Computed values

We ran r2SCAN on the neutral V(Ba) defect (15-fold site) in tetragonal Ba3 Ga2 (space group P4/mbm, tetragonal) (40-atom supercell) and found that its density of electronic states g(E) within roughly 0.4 eV on either side of the Fermi level is 1.107 states/eV per atom.

When the Br(Se) defect in cubic Bi2 Pt3 Se2 (space group I2₁3, cubic) (1 out of 8) is calculated with HSE06, the density of electronic states g(E) within roughly 0.4 eV on either side of the Fermi level is 0.193 states/eV per atom.

When the neutral V(O) defect (3-fold site) in rhombohedral Bi1 O6 Ru2 Sc1 (space group R3, rhombohedral) (30-atom supercell) is calculated with r2SCAN (remark: doubtful: the average over energy may be far from the value at the Fermi level itself, and can even change the other way), the density of electronic states g(E) within roughly 0.4 eV on either side of the Fermi level is 0.677 states/eV per atom.

We ran PBEsol on tetragonal Fe1 Ir5 (space group P4/mmm, tetragonal) and found that its density of electronic states g(E) within roughly 0.4 eV on either side of the Fermi level is 1.014 states/eV per atom and its largest single-site spin moment (m_max) is 2.162 Bohr magnetons.

We ran r²SCAN+D4 on orthorhombic Au2 Mg3 Zn2 (space group Cmmm, orthorhombic) (remark: doubtful) and found that its density of electronic states g(E) within roughly 0.4 eV on either side of the Fermi level is 0.250 states/eV per atom.

We ran r2SCAN on Ga substituting for Sn (10-fold site) in Pd2AgSn4 (space group R-3m) (1 in 16) and found that its density of electronic states g(E) within roughly 0.4 eV on either side of the Fermi level is 0.368 states/eV per atom.

When the W(Nb) defect in β-Nb₂C (1 out of 18) is calculated with LDA, the density of electronic states g(E) within roughly 0.4 eV on either side of the Fermi level is 0.462 states/eV per atom.

When the neutral Ca(Mg) defect in rhombohedral ordered CaMg₀.₅Zn₁.₅ (space group R-3m, rhombohedral) (24-atom supercell) is calculated with r2SCAN, the density of electronic states g(E) within roughly 0.4 eV on either side of the Fermi level is 0.559 states/eV per atom.

We ran r²SCAN+SOC on orthorhombic Au1 Cu4 Mg2 Zn2 (space group Imm2, orthorhombic) and found that its density of electronic states g(E) within roughly 0.4 eV on either side of the Fermi level is 0.276 states/eV per atom.

We ran LDA on the Pb(Si) defect (site 8 of 8) in orthorhombic C1 Ge3 Si4 (space group Pmm2, orthorhombic) (x_Pb = 6.25%) and found that its density of electronic states g(E) within roughly 0.4 eV on either side of the Fermi level is 0.118 states/eV per atom.

We ran r2SCAN on the neutral V(Pb) defect in rhombohedral In1 Pb1 Rh3 S2 (space group R-3m, rhombohedral) (28-atom supercell) and found that its density of electronic states g(E) within roughly 0.4 eV on either side of the Fermi level is 0.437 states/eV per atom.

We ran OFR2 on a neutral O interstitial in Pt3Pd3Zn (space group P63/m) (28-atom cell) and found that its density of electronic states g(E) within roughly 0.4 eV on either side of the Fermi level is 1.151 states/eV per atom.

When monoclinic Sn5 Te6 (space group C2/m, monoclinic) is calculated with MS-PBEl, the density of electronic states g(E) within roughly 0.4 eV on either side of the Fermi level is 0.498 states/eV per atom.

When trigonal C5 Nb1 Si2 Ti2 (space group P3m1, trigonal) is calculated with r2SCAN, the density of electronic states g(E) within roughly 0.4 eV on either side of the Fermi level is 0.310 states/eV per atom.

When W substituting for Hf in HfZrCTe (space group P-3m1) (1 in 8) is calculated with PBEsol, the density of electronic states g(E) within roughly 0.4 eV on either side of the Fermi level is 0.292 states/eV per atom.

When the neutral V(Co) defect (site 1 of 2) in hexagonal Co6 Ir1 Ni1 (space group P-6m2, hexagonal) (24-atom supercell) is calculated with r2SCAN, the density of electronic states g(E) within roughly 0.4 eV on either side of the Fermi level is 0.825 states/eV per atom, the spin polarization near EF is -59.60 %, the total magnetic moment per cell is 35.88 Bohr magnetons and the largest single-site spin moment (m_max) is 2.022 Bohr magnetons.